Simulation summary

1. Y₄P₂SeS (P2/m): DFT-r2SCAN E_f -2.09 eV/atom